First-principles data

Formula, Symmetry, Case, Theory, Remark, Result, experiment
NiPdGe2(100) surface, "Pmn2_1, orthorhombic", 7.1 Å thick film, PBE, -, workfunction 4.5 eV, -
AgInTe2(11-20) surface, "R-3m, rhombohedral", 4.2 Å thick film, PBEsol, -, average nearest-neighbor distance 2.616 Å; slab thickness d between the centres of the outermost atoms 3.659 Å; min. internuclear distance 2.561 Å, -
ScTaB4, "Pmmm, orthorhombic", "neutral B vacancy (V_B) (site 2 of 2), 24-atom cell, μi = μi(pure element)", optB88-vdW, doubtful: it includes the strain energy of another functional's geometry, ΔEf 3.0 eV, -
W2SSe3, P2/m, "sheet, 1 layer", PET-MAD-S 1.6+D3(BJ) (machine-learned potential), -, energy of cleavage 0.4 J/m2, -
HfNb3C4, "R-3m, rhombohedral", "Mo substitutional on Nb (Mo_Nb) (site 2 of 2), on 1 of 12 sublattice sites", PET-OMat-S (machine-learned potential), -, substitution energy E_sub 1.3 eV, -
ordered InAs0.6Sb0.4(11-20) surface, "R3m, rhombohedral", 8.9 Å thick film, PBEsol, -, ionization potential 4.8 eV, -
rock-salt AlAs, "Fm-3m, cubic", -, PBE, -, DOS near EF (about ±0.4 eV) 0.378 states/eV per atom, -
Pt3Au2Cu(100) surface, "C2/m, monoclinic", 12.7 Å thick film, PBEsol, -, average nearest-neighbor distance 2.659 Å; slab thickness d between the centres of the outermost atoms 11.37 Å; min. internuclear distance 2.608 Å, -
HfO2, P42/nmc, "(100) surface, 5.4 Å film", r²SCAN, -, EA 2.0 eV, HfO2 (phase not stated): electron affinity 2.5 eV
Sc3InAlN5(110) surface, "I4mm, tetragonal", 8.9 Å thick film, MS2, -, ionization potential 3.9 eV, -
TiMo5Co4Si6, "Amm2, orthorhombic", -, PBE, -, mean atomic volume 13 Å^3/atom, -
HfWN2, "P-6m2, hexagonal", -, PBE, -, DOS near EF (about ±0.2 eV) 0.157 states/eV per atom; mean carrier speed at the Fermi energy 2.627 10⁵ m/s; G_VRH 192.3 GPa; Young's modulus E in the Hill approximation 473.7 GPa; stiffness matrix element C11 560.5 GPa; stiffness matrix element C12 175.6 GPa, -